Computed values

Calculations on a single Al adatom at an Mg-substituted A-type step of Al(111), with every second edge atom replaced by Mg with transition-state theory on PBEsol with r²SCAN+rVV10's prefactor (remark: the same calculation in r2SCAN+rVV10 missed its lab check on barriers; the adatom is metastable, as it's lower once it enters or rearranges the surface; the added element's arrangement is assumed; the prefactor is assumed, and may be tenfold off) yield a hopping rate per path along the step edge, at its foot, at 25 °C of 2.7e+07 s⁻¹, a hopping rate per path along the step edge, at its foot, at 100 °C of 2.9e+08 s⁻¹, a hopping rate per path along the step edge, at its foot, at 250 °C of 4.4e+09 s⁻¹ and a hopping rate per path along the step edge, at its foot, at 400 °C of 2e+10 s⁻¹.
With HISS, we obtain for Ga on Zn's site next to a vacancy of In in InGaZnO4 (P2/m) (with its cations ordered, on the In site with 6 O neighbours at a mean 2.19 Å, net spin 2 μB at charge 0 and 1 μB at charge -1) (remark: one charge is never the lowest (negative U); the same atoms are lower as another defect; such values missed their lab check) an energy released on relaxing charge state 0 from the equilibrium geometry of charge state -1 to its own of 1.44 eV, a Huang–Rhys factor for lattice relaxation after the charge-state change -1 → 0, evaluated in charge state 0 of 48, an effective phonon energy ħΩ in charge state 0, along the 0/-1 configuration coordinate of 27 meV, an energy released on relaxing charge state -1 from the equilibrium geometry of charge state 0 to its own of 1.55 eV, a Huang–Rhys factor for lattice relaxation after the charge-state change 0 → -1, evaluated in charge state -1 of 45 and an effective phonon energy ħΩ in charge state -1, along the 0/-1 configuration coordinate of 31 meV.
Calculations on GaSb (F-43m) with Be on 3.12% of the Ga sites (5.5×10²⁰ cm⁻³) (periodic array of neutral dopants, at the undoped r2SCAN+rVV10 lattice, no spin-orbit coupling) with TASK on r²SCAN geometries (remark: not checked against measurements) yield a cell volume times rms matrix element of the dopant potential between valence states separated by 0.52 Å⁻¹ and lying 0.30 eV from the band edge of 26 eV Å³.
With DFT-LDA, we obtain for polar orthorhombic (Pca21) HfO2 with Sc on 6.25% of the cation sites and W on 3.12% of the cation sites (stress-free, one quasi-random Hf29Sc2WO64 cell, uniform polarization reversal with oxygen crossing the cation planes, through Pbcm) (remark: not checked against measurements) an energy barrier to polarisation reversal, ΔEb of 161.8 meV per formula unit, a ΔE(reversed − initial), same dopant site occupancy of 1.1 meV per formula unit and a spontaneous polarization Ps (half the switched charge along c) of 67.8 μC cm⁻².